First-principles data

Formula & System & Theory & Remark & Energy with respect to 0.125 SrTiO$_{3}$ + 0.875 SrSnO$_{3}$ in their perovskite phases [meV per formula unit] \\
\hline
Ti-site-substituted SrTiO$_{3}$ in the perovskite structure (7 Sn per 8 f.u.) & single quasirandom configuration, fully relaxed at zero pressure & r²SCAN+rVV10 & not checked against measurements & 17.9 \\